[r2SCAN meta-GGA] Sr2ScPt4Ge3 (strontium scandium platinum germanide) (#115): 450 nm reflectance = 42 %, 550 nm reflectance = 45 %, 633 nm reflectance = 44 %, 650 nm reflectance = 44 %